Computed values

Compound	Symmetry	Case	Functional	Distance from the Fe atom to its nearest neighbour, Al (charge +1) [Å]
ordered AlSb0.5As0.5	P-4m2, No. 115	iron interstitial, an ordered alloy	r²SCAN+rVV10	2.65